{"compound": "OSG network (SiCOH) of composition Si₃₀C₁₀O₅₅H₃₀ with a third as many CH3 groups as silicon atoms", "system": "reaction Si-CH3 + CH3OH → Si-OCH3 + CH4 of one molecule with one Si-CH3 bond, saddle-point configuration for a single 1.83 Å bond chosen for a low saddle-point energy, nearest neighbours 3 O and 1 C for the attacked Si, 3 H and 1 Si for the leaving C, angles to the bond at the latter 108°, 112° and 113°", "method": "r²SCAN+rVV10", "remark": "the glass is a bond-switching model", "ν_imag (rest of the glass frozen) [cm⁻¹]": 1151, "distance between the attacked Si and the leaving C [Å]": 2.15, "distance from the molecule-derived O to the attacked Si site [Å]": 1.77, "separation between the incoming molecule's O and the transferred H [Å]": 1.13, "interatomic distance between the departing C and the migrating H [Å]": 1.46}
{"compound": "HfAl₂O₅ in the amorphous state", "system": "reaction Al-O + H2 → Al-H + H-O of one molecule with one Al-O bond, at one 1.79 Å bond picked as typical, with the attacked Al bonded to 4 O, and the leaving O to 2 Al and 2 Hf at angles of 107°, 109° and 110° to the bond, at the transition state", "method": "r²SCAN+rVV10", "remark": "a learned potential made the glass; other bonds change too; the attacked bond doesn't fully break", "ν_imag (rest of the glass frozen) [cm⁻¹]": 821, "distance between the attacked Al and the leaving O [Å]": 2.05, "distance between the attacked Al and the attacking H of the molecule [Å]": 1.85, "H–H separation between the attacking and transferring atoms of the molecule [Å]": 1.02, "interatomic distance between the departing O and the migrating H [Å]": 1.19}
{"compound": "GeSe₂ in the amorphous state", "system": "reaction Ge-Se + HF → Ge-F + H-Se of one molecule with one Ge-Se bond, at the transition state for a single 2.4 Å bond picked because its product lies low, with 4 Se on the attacked Ge and 2 Ge on the leaving Se at 79° to the bond", "method": "r²SCAN+rVV10", "remark": "a learned potential made the glass; the highest of 2 saddles", "ν_imag (rest of the glass frozen) [cm⁻¹]": 884, "distance between the attacked Ge and the leaving Se [Å]": 2.52, "distance from the molecule-derived F to the attacked Ge site [Å]": 2.13, "separation between the incoming molecule's F and the transferred H [Å]": 1.43, "interatomic distance between the departing Se and the migrating H [Å]": 1.60}
{"compound": "hydrogenated amorphous silicon carbide (SiC:H) with 42% H (modelled as Si40C44H60)", "system": "reaction Si-H + HBr → Si-Br + H2 of one molecule with one Si-H bond, at one 1.49 Å bond picked as typical, with the attacked Si bonded to 2 H and 2 C, and the leaving H to 1 Si, at the transition state", "method": "r²SCAN+rVV10", "remark": "the glass is a bond-switching model", "ν_imag (rest of the glass frozen) [cm⁻¹]": 305, "distance between the attacked Si and the leaving H [Å]": 2.09, "distance from the molecule-derived Br to the attacked Si site [Å]": 3.02, "separation between the incoming molecule's Br and the transferred H [Å]": 2.28, "H–H distance between the leaving and transferred atoms [Å]": 0.79}
{"compound": "porous organosilicate glass (SiCOH) with two methyl groups to three Si (modelled as Si27C18O45H54)", "system": "reaction Si-CH3 + H2S → Si-SH + CH4 of one molecule with one Si-CH3 bond, at one 1.84 Å bond picked as typical, with the attacked Si bonded to O at 1.62, O at 1.62, O at 1.64 and C at 1.84 Å, and the leaving C to H at 1.09, H at 1.09, H at 1.10 and Si at 1.84 Å at angles of 111°, 111° and 111° to the bond, at the transition state", "method": "r²SCAN+rVV10", "remark": "the glass is a bond-switching model", "ν_imag (rest of the glass frozen) [cm⁻¹]": 802, "distance between the attacked Si and the leaving C [Å]": 2.15, "distance from the molecule-derived S to the attacked Si site [Å]": 2.57, "separation between the incoming molecule's S and the transferred H [Å]": 1.81, "interatomic distance between the departing C and the migrating H [Å]": 1.30}